HfZn5 (space group Cmmm, No. 65) by PBEsol -> volume per atom 15 A^3/atom
cubic double perovskite Sr2AlNbO6, +4.5% uniaxial strain along [111], other dimensions held by r2SCAN -> elastic strain energy 24.54 meV/atom, uniaxial tensile stress (negative in compression) 14.22 GPa
SrLiAs (space group P-6m2, No. 187) by HSE06 -> crystal density 3.895 g/cm³, ⟨dNN⟩ 2.800 Å, length of lattice vector a 4.389 Å, length of lattice vector c 4.332 Å, avg. NN distance at the As site (3 neighbors) 2.534 Å
Co4CuAgAl2 (space group Cmmm), +4.5% biaxial strain in the (001) plane by mBEEF -> D(E) averaged from about 0.2 eV below to about 0.2 eV above EF 0.411 states/eV per atom, spin polarisation of the electronic states near the Fermi level -17.10 %, largest atomic spin magnetic moment 1.628 μB
ordered W0.8Mo0.2 (space group C2/m, No. 12) by r2SCAN -> crystal density 17.41 g/cm³, ⟨dNN⟩ 2.739 Å, length of lattice vector a 13.06 Å, lattice constant b 4.474 Å, length of lattice vector c 2.740 Å, interaxial angle β in the conventional cell 97.99 deg
MgCuO2 (space group Cmme, No. 67), +3% uniaxial strain along [010] by r2SCAN+D3(BJ) -> D(E) averaged from about 0.2 eV below to about 0.2 eV above EF 0.260 states/eV per atom, elastic strain energy 5.418 meV/atom, uniaxial tensile stress (negative in compression) 5.921 GPa
Bi3InSe3Te3 (space group R3m, No. 160) by r2SCAN+D3(BJ) -> me* 0.22 m₀
CoS (space group P6_3/mmc, No. 194), on the lattice of TaS by HSE06 (remark: doubtful; without LO-TO splitting) -> highest Γ-point phonon frequency 288 cm^-1